DFT results

Compound	System	Method	Remark	¹⁷O C_Q [MHz]
low-density amorphous structure of InGaZnO4 at 5.53 grams per cubic centimetre	O atom (bonded to 1 In, 1 Ga and 2 Zn; 2.87 Å from the defect) at an O vacancy holding one H (charge +1; as H on metal; the missing O was bonded to 2 In and 1 Ga; nearest metals Ga at 2.0 Å, In at 2.1 Å, In at 2.7 Å, Ga at 3.0 Å and Zn at 3.3 Å)	LAK on r2SCAN geometries	such values missed their lab check; a learned potential made the glass; the sign means little, as η is near 1	2.91